r2SCAN+rVV10 gives the hexagonal Hf3NiSe6(10-13) surface (P6_3cm) (non-spin-polarized) (remark: may be polar) a surface energy of 0.7 J/m2.